Simulation summary

Compound & System & Method & Remark & pre-reaction adsorption energy (negative = energetically favorable) [eV] & E_rxn (non-interacting reactants to non-interacting products) [eV] & pre-desorption reaction energy E_rxn (vs. separated reactants) [eV] & ΔE_des (gaseous product) [eV] \\
\hline
α-cristobalite SiO2(101) at a hydroxyl coverage of 4.9 nm⁻² (one OH per silanol Si) & reaction O-H* + LaCp3 → O-La(C5H5)2* + CpH (first ligand exchange), cell area 1.63 nm² & HSE06-D3(BJ)//r2SCAN+rVV10 with a ωB97M-V cluster correction & not checked against measurements & -1.73 & -0.39 & -1.43 & 1.04 \\